Simulation summary

Q: What does DD-r2SCAN give for an aluminum-on-silicon substitution paired with a carbon-on-silicon substitution in alpha-quartz SiO$_2$ (net spin 2 μB at charge +1 and 1 μB at charge 0) (remark: such values missed their lab check)?
A: The vertical transition energy for radiative electron capture, initial charge state +1 is 6.58 eV, the vertical optical ionization energy, electron to the conduction band, initial charge state 0 is 9.94 eV, the E$_{em}$ for hole capture at q = 0 (vertical, if radiative) is 0.64 eV and the vertical photoionisation energy for hole release from charge state +1 is 4.00 eV.

Q: What does RPBE on rescaled r2SCAN geometries give for an added helium atom in amorphous Ta$_{36}$Si$_{14}$N$_{50}$ (mean over cells, without zero-point energy) (remark: not checked against measurements; a cell of the glass isn't fully settled; the settled glass's own saddles weren't calculated, which makes the barrier unsure; for H in metallic glasses such barriers are mostly above the measured ones; a learned potential made the glass)?
A: The permeation activation energy per atom relative to He gas is 3.40 eV.

Task: estimate the r2SCAN on HSE06 geometries result for Sn on Al's site in wurtzite AlN in P63mc (charge 0, spin 1/2, about Cs symmetry, nucleus: Al with 4 N at 1.89 to 1.90 Å, 5.24 Å from the atom with the most spin, mean of 2 alike) (remark: this charge is never the stable one; the isotropic part lacks core polarization).
Answer: a$_{iso}$(²⁷Al) 11.4 MHz and ²⁷Al anisotropic hyperfine constant b (A∥ = a + 2b) 0.48 MHz

Task: estimate the PBEsol ΔSCF on r2SCAN geometries result for a rhenium-on-tungsten substitution paired with a selenium-site vacancy in 2H-WSe$_2$ (2H polytype, at the measured lattice, charge -1, atom: W with 5 Se at 2.49 to 2.59 Å and 1 W at 2.87 Å, 2.4 Å from the defect) (remark: such values missed their lab check, which had only other elements).
Answer: W 4f BE shift vs. pristine crystal -0.69 eV

Task: estimate the r2SCAN+rVV10 with HSE06 band edges result for a ruthenium-on-cadmium substitution in magnesium cadmium telluride (Mg$_3$CdTe$_4$) in P-43m (an ordered alloy).
Answer: zero-phonon energy for hole capture at a centre of charge -1 1.84 eV, structural relaxation energy after a defect of charge -1 captures a hole 0.16 eV and photoluminescence linewidth at 300 K for recombination of a valence-band hole with the defect in charge state -1 0.21 eV

Task: estimate the DFT-r2SCAN result for a nickel-on-titanium substitution in anatase TiO$_2$ (net spin 2 μB at charge +2 and 1 μB at charge +1) (remark: the same atoms are lower as another defect; one charge would lose its carrier to a band).
Answer: ΔQ in the one-dimensional configuration coordinate diagram (+2/+1) 2.11 amu^½ Å and max. atomic displacement, +2/+1 0.21 angstrom

Task: estimate the HSE06 on r2SCAN+rVV10 geometries result for wurtzite SrO with 4 Be for Sr in 16 formula units (one quasi-random cell, stress-free, space group P1) (remark: not checked against measurements; the wurtzite cell is probably only metastable; the wurtzite cell's phonons weren't tested).
Answer: theoretical electronic band gap 4.19 eV

Task: estimate the ωB97M-V/SMD//B3LYP-D4 with no outer waters and a literature proton hydration energy result for Ba(C$_2$H$_3$O$_2$)(H$_2$O)$_8$+ = Ba(C$_2$H$_3$O$_2$)(OH)(H$_2$O)$_4$ + 3 H$_2$O + H+ (aqueous) (ligand, in any protonation state: acetate) (remark: this method missed its lab check; the method's mean absolute error on like measurements is 4.1 log units).
Answer: ionisation constant pKa at 25 °C 16.4 and ΔG° of reaction at 25 °C 93.7 kJ/mol

Q: What does r2SCAN molecular dynamics give for a knocked-on gallium atom in gallium phosphide (GaP) in F-43m (bonded to 4 P, 144-atom cell at 0 K, kicked along [-1 1 0.2], 43° from pointing at a bonded neighbour, on a line that passes 0.5 Å from the Ga atom 3.8 Å ahead) (remark: not checked against measurements; from the kinematics of one head-on collision with a free atom)?
A: The minimum xenon ion kinetic energy to reach the recoil threshold for any stable defect is 13.8 eV and the threshold electron energy for any lasting knock-on damage is 306 keV.

Task: estimate the r2SCAN+rVV10//rev-vdW-DF2 result for the reaction Si3H8* + F* → SiH3SiH2SiH2* + HF* on Si-terminated MnP-type RhSi(011) (axes b < a < c) precovered with 10.1 F per nm² (1.58 nm² cell) (remark: the same calculation in rev-vdW-DF2 missed its lab check on clean surfaces' barriers; the layer has a lower arrangement that the search missed; the surface itself rearranges; the layer rearranges into a lower form than its reference; may include a further rebuilding of the surface; only an estimate, as no saddle converged; it binds differently on the clean surface; the clean surface's value is doubtful).
Answer: difference in gas-referenced transition-state energy between the covered and clean surfaces (covered − clean) 1.82 eV

Task: estimate the r2SCAN+rVV10 result for tetragonal (P42/nmc) HfO2 with La on 6.25% of the cation sites and compensating vacancies on 1.56% of the O sites, with the dopants filling adjacent cation planes in turn, normal to the polar phase's b axis (stress-free, Hf30La2O63 cell) (remark: not checked against measurements; the tetragonal cell is distorted, and is tetragonal only on average).
Answer: short lattice constant of the pseudocubic cell 5.109 angstrom, b$_{pc}$ (a$_{pc}$ ≤ b$_{pc}$ ≤ c$_{pc}$) 5.126 angstrom and largest of the three pseudocubic cell lengths 5.148 angstrom

Task: estimate the PBEsol on HSE06 geometries result for Re on Zn's site in wurtzite ZnO in P63mc (charge +2, spin 3/2, about Cs symmetry, nucleus: Zn with 4 O at 1.92 to 2.09 Å, 3.06 Å from the atom with the most spin, mean of 2 alike) (remark: another electronic state than HSE06's; the isotropic part lacks core polarization).
Answer: isotropic part of the zinc-67 hyperfine coupling 12.1 MHz and axial component (A∥ − A$_{iso}$)/2 of the ⁶⁷Zn hyperfine tensor 0.21 MHz

Task: estimate the rev-vdW-DF2 result for cyclo[CH(SiCl$_2$)CHCHCHCH] on the Si/Ti-terminated C54 TiSi$_2$(131) surface (a < b < c setting) (remark: some starts fell apart, so it may be short-lived).
Answer: r(Si–C) within the adsorbate 1.94 angstrom and longest intra-adsorbate C-C bond length 1.57 angstrom

Q: What does DFT-HSE06 give for interstitial C atom in the vicinity of the a-HfO$_2$/a-InGaZn$_4$O$_7$ interface (4.5 Å into the amorphous InGaZn4O7 from interface 2, bonded to 3 O at charge +4, bonded to 1 Ga + 2 O at charge +2) (remark: one site in one model; the defect moves or rebonds away from this site)?
A: The net spin magnetic moment in charge state +3 is 1 Bohr magnetons, the length of the shortest bond formed by the C atom, with O, charge state +3 is 1.258 angstrom, the IAO atomic charge of C for the defect in charge state +3 is 0.73 e and the maximum Hirshfeld spin moment on a single atom (Ga), charge state +3 is 0.46 Bohr magnetons.

Q: What does HSE06 ΔSCF give for an Al atom (bonded to 4 O at 1.81 to 1.93 Å and 1 N at 1.84 Å; bonded to the added N; 3.4 Å into the amorphous Al2O3 from the interface) at an O vacancy with added N (charge 0; spin moment 1 μB; 5.2 Å into the amorphous Al2O3 from the interface) in a stack of amorphous InGa$_3$Zn$_2$O$_8$ capped with amorphous Al$_2$O$_3$ (remark: atoms' shifts narrowly missed their lab check; one small model of the interface; the mean of any spin-split line; includes a wider rearrangement of the stack; the frozen core made Al's shifts 12% off in test molecules)?
A: The Al 2p binding energy shift with respect to the same atom without the defect is -0.82 eV.

Q: What does rev-vdW-DF2 give for the reaction MoCp2Cl2* + Zn* → MoCp2Cl* + ZnCl* on Mo(110) (remark: this method missed its lab check; the barrier may be far too high, as the path may not begin at the reactant's lowest pose; DFT didn't follow the whole path)?
A: The ΔE‡ from the separately adsorbed reactants is 1.68 eV.

Task: estimate the DFT-r2SCAN result for C vacancy at the Si-core 90° basal Shockley partial in SiC in P6$_3$mc (4H polytype, Burgers vector 1/3⟨1-100⟩, line along ⟨11-20⟩, glide plane (0001), core structure: glide set, with the single-period reconstruction, one defect per 12.3 Å of line) (remark: this method missed its lab check in Si; may include the metastable core's own relaxation).
Answer: binding energy to the dislocation (positive = attractive) at a Fermi level 0.51 eV above the VBM 1.72 eV and binding energy to the dislocation (positive = attractive) at a Fermi level 2.07 eV above the VBM 3.14 eV

Q: What does HSE06-D3(BJ)//r2SCAN+rVV10 give for the etch step (*Si)(*SiH)2Si• + HF(g) → (*Si)(*SiH)2SiF + H(g) (the dangling bond taking F from HF) on Si(110), with one H on each top Si atom (1.25 nm² cell) (remark: not checked against measurements)?
A: The overall reaction energy (isolated reactants to isolated products) is 0.26 eV.

Task: estimate the RPBE//r2SCAN+rVV10 result for the reaction OH(surface) + 1/2 F2(g) → F(surface) + 1/2 O2(g) + 1/2 H2(g) on hydroxylated MgO(111), with 13.1 bridging OH per nm², after replacing 6.6 OH per nm² by F (0.92 nm² cell) (remark: not checked against measurements).
Answer: mean energy of reaction for building up this coverage from zero -1.27 eV

Q: What does ωB97X-D3(BJ) give for the protolytic elimination of HF from WF$_5$I + HI to form WF$_4$I$_2$ in the gas phase?
A: The activation entropy at 298 K and 1 bar relative to the separated reactants on the singlet surface is -146.0 J/(mol K) and the zero-point energy correction to the activation enthalpy from separated reactants (singlet pathway) is 0.3 kJ/mol.

Q: What does DFT-PBEsol give for wurtzite AlN doped with O (6.25% of anion sites), charge-compensated by cation vacancies (2.08% of cation sites) ((0001) film at -2% biaxial strain, Al47N45O3 cell, lowest unconstrained path found for polarization reversal in 48 formula units) (remark: not checked against measurements)?
A: The activation barrier for ferroelectric switching is 89.7 meV per formula unit.

Q: What does LAK with a full core hole on r2SCAN geometries give for an O atom (neighbours In at 2.10 Å (which has 5 O), In at 2.11 Å (6 O), In at 2.14 Å (5 O), In at 2.34 Å (6 O); 2.11 Å from the defect) at an O vacancy (charge +2; the missing O was bonded to 4 In; nearest metals In at 2.1 Å, In at 2.4 Å, In at 2.6 Å, In at 3.1 Å and In at 3.1 Å) in amorphous In-Zn-O with In:Zn = 5:1 (remark: such values missed their lab check; a learned potential made the glass)?
A: The defect-induced shift of the same atom's O K-edge onset is 0.35 eV and the O K-edge XAS centroid shift vs. the same atom in the defect-free structure is -0.01 eV.

Task: estimate the PBEsol on HSE06 geometries result for a tungsten-on-titanium substitution in tetragonal TiSrO$_3$ in I4/mcm (charge +1, spin 1/2, about C1 symmetry, nucleus: O with 1 W at 1.94 Å, 1 Ti at 2.01 Å and 2 Sr at 2.72 to 2.74 Å, 1.94 Å from the atom with the most spin) (remark: some of the distortion may be the host's own).
Answer: isotropic ¹⁷O hyperfine constant A$_{iso}$ 1.88 MHz, anisotropic part b of the ¹⁷O hyperfine interaction (A∥ = a$_{iso}$ + 2b) -2.10 MHz, ¹⁷O quadrupole coupling constant -1.00 MHz and ∫(ρ↑ − ρ↓) dV over the atom's Voronoi cell 0.022 electrons

Q: What does r2SCAN on HSE06 geometries give for a fluorine-on-oxygen substitution paired with a zinc-on-gallium substitution in β-Ga$_2$O$_3$ (charge +1, spin 1/2, on the Ga site with 4 O at a mean 1.84 Å and the O site with 3 Ga at a mean 1.91 Å, about C1 symmetry, nucleus: F with 1 Zn at 2.02 Å and 2 Ga at 2.07 to 2.10 Å, part of the defect, 3.1 Å from the atom with the most spin)?
A: The ∫(ρ↑ − ρ↓) dV over the atom's Voronoi cell is 0.000 electrons.